Computed values

1. NiCoAl [F-43m, no. 216]: revPBE (remark: doubtful: it includes the strain energy of another functional's geometry) formation energy from the elements 0.10 eV/atom